## ordered ScOCl0.5Br0.5, isolated sheet
r2SCAN+D3(BJ) results
remark: doubtful
VBM depth below vacuum: 7.7 eV

## rhombohedral ordered Sn0.8Ge0.2Te in R-3m, rhombohedral, (11-20) face, 8.8 Å thick film
r2SCAN results
VBM depth below vacuum: 4.5 eV